Computed values

At the DFT-r2SCAN level, the (010) surface plane of MgCd2S3 (Imm2) (6.1 Å thin film) shows an E_surf of 0.52 J m-2.
According to DFT-PBEsol, the (111) surface plane of body-centered cubic Nb (3.8 Å thin film) has an E_surf of 2.72 J m-2. Measurements on Nb (Im-3m) find a mean surface energy of 2.1 J/m² (high temperature, printed temperature unit doubtful).
At the PET-MAD-S 1.6 (machine-learned potential) level, the (100) surface plane of NaLaTi2O6 (I-42m) (5.5 Å thin film) shows an E_surf of 1.01 J m-2.
At the PET-OMat-S (machine-learned potential) level, the (001) surface of FeRu (Fd-3m) (7.3 Å film) (remark: not the ground state) shows an E_surf of 2.55 J m-2.
According to DFT-r2SCAN, the (001) surface plane of MnP-type CrP (Pnma) (8.9 Å thin film) (remark: doubtful: it includes the strain energy of another functional's geometry) has an E_surf of 1.47 J m-2.
At the PET-OMat-S+D3(BJ) (machine-learned potential) level, the (010) surface plane of LiSbSe2 (P2_1/m) (14.4 Å thin film) (remark: doubtful) shows an E_surf of 0.43 J m-2.
According to PBEsol+D3(BJ), the (100) surface plane of InAl2Sb3 (Imm2) (6.7 Å thin film) (remark: doubtful: it includes the strain energy of another functional's geometry) has an E_surf of 0.84 J m-2.
At the DFT-PBE level, the (110) surface plane of zinc-blende BN (5.1 Å thin film) (remark: doubtful: it includes the strain energy of another functional's geometry) shows an E_surf of 3.03 J m-2.
At the DFT-r2SCAN level, the (010) surface plane of cotunnite-type CaH2 (8.8 Å thin film) shows an E_surf of 0.73 J m-2.
At the DFT (LDA) level, the (11-20) surface plane of Ti2NCl (P-6m2) (6.0 Å thin film) (remark: doubtful: it includes the strain energy of another functional's geometry) shows an E_surf of 1.49 J m-2.
At the DFT (LDA) level, the (110) surface plane of CuAu-type NiPt (15.4 Å thin film) (remark: doubtful: it includes the strain energy of another functional's geometry) shows an E_surf of 2.90 J m-2.
According to DFT-PBEsol, the (110) surface of ZrTiO4 (C2/m) (10.9 Å film) has an E_surf of 0.65 J m-2.
According to PET-OMat-S (machine-learned potential), the (11-20) surface of TaWN2 (P-6m2) (5.8 Å film) has an E_surf of 1.96 J m-2.
At the PET-MAD-S 1.6 (machine-learned potential) level, the (001) surface plane of TiAl (C2/m) (4.3 Å thin film) shows an E_surf of 2.25 J m-2.
According to PBE+D4, the (11-20) surface plane of Li2Zn (R3m) (7.1 Å thin film) has an E_surf of 0.57 J m-2.
According to DFT-PBEsol, the (001) surface plane of galena (PbS) (Fm-3m) (9.0 Å thin film) (remark: doubtful: it includes the strain energy of another functional's geometry) has an E_surf of 0.31 J m-2.
According to DFT-PBEsol, the (010) surface plane of TaW3Mo (Fmm2) (6.7 Å thin film) has an E_surf of 3.40 J m-2.
According to DFT-PBE, the (010) surface plane of HfZrTiN3 (Imm2) (4.4 Å thin film) (remark: doubtful: it includes the strain energy of another functional's geometry) has an E_surf of 1.37 J m-2.
At the MEAM (force field) level, the (11-20) surface plane of CoCu (P-6m2) (8.6 Å thin film) shows an E_surf of 1.69 J m-2.
According to rigid-ion Morse (force field), the (0001) surface plane of akimotoite (MgSiO3) (4.6 Å thin film) has an E_surf of 1.46 J m-2.
At the DFT (LDA) level, the (11-20) surface plane of WC-type NbN (8.7 Å thin film) shows an E_surf of 3.41 J m-2.
At the DFT-PBE level, the (110) surface plane of body-centered tetragonal In (12.2 Å thin film) shows an E_surf of 0.33 J m-2. In experiments on In (I4/mmm), the mean surface energy is 0.674 J/m² (high temperature, near melting point).
According to EAM (force field), the (001) surface plane of Cu2Al3 (Immm) (20.8 Å thin film) has an E_surf of 1.35 J m-2.
According to DFT-PBEsol, the (11-20) surface of Al2O3 (R3m) (7.5 Å film) has an E_surf of 1.68 J m-2. In experiments on Al2O3 (phase not stated), the mean surface energy is 0.9 J/m².